First-principles data

Compound & Symmetry & System & Theory & Result \\
\hline
ScAlV₂O₈ & No. 119 & - & PBEsol & atomic volume 10.9 Å³/atom \\
wurtzite-derived BeSiN₂ & - & selenium substituting for nitrogen (site 2 of 2), substitution level 1/32 & HSE06 & ΔE_sub 7.23 eV \\
ordered Sn₀.₅Ge₀.₁₈₇₅Si₀.₃₁₂₅ & No. 6 & bismuth substituting for tin (site 7 of 8), substitution level 1/16 & PET-MAD-S 1.6 (machine-learned potential) & ΔE_sub 0.57 eV \\
CaYAgS₃ & No. 11 & (100) slab, 14.6 Å thick film & r2SCAN & surface energy σ 0.91 J m-2 \\
BaYNO & Pca21 & (100) surface, 10.7 Å film & HSE06 & ionization energy 3.11 eV \\
RbGdTe4 & P4/nbm & - & TASK & highest spin magnetic moment among all atomic sites 6.800 μB \\
Ti₃Sn & - & slab cut parallel to the (110) plane, approximately 10 Å thick, with Pb on the outermost Sn sites & PBEsol+DMFT & largest long-lived d-shell local moment in the paramagnetic state 0.731 μB; max. instantaneous d moment 1.802 μB; m*/m_band 1.462 \\
ordered InP₀.₂₅As₀.₇₅ & No. 31 & (100) slab, 4.3 Å thick film & HISS & theoretical band gap 2.43 eV \\
CoPtGe₂ & No. 11 & - & HSE06 & average DOS within approximately ±0.4 eV of the Fermi level 0.157 states/eV per atom \\
CoIrF₆ & No. 148 & neutral cobalt antisite on the iridium site, 32-atom supercell & SOGGA & average DOS within approximately ±0.4 eV of the Fermi level 0.843 states/eV per atom; spin polarisation in the vicinity of the Fermi level -58.21 %; net magnetic moment of the simulation cell (spin only) 19.87 μB; highest spin magnetic moment among all atomic sites 2.981 μB \\
ZrNbO4F & C2/m & - & HSE06 & density 3.462 g/cm3; ⟨d_NN⟩ 1.897 Å; a 9.615 Å; lattice constant b 7.084 Å; unit-cell parameter c 8.799 Å; angle between the a and c axes of the conventional cell 121.2 degrees \\
ordered Mg₁.₅Zn₀.₅SnO₃ & No. 6 & neutral vacant oxygen site (next to 4 Mg), 24-atom supercell & GW (G₀W₀@PBE) & theoretical largest energy gap near the Fermi level 1.714 eV; theoretical ε(lowest unoccupied) − ε(highest occupied) 1.714 eV \\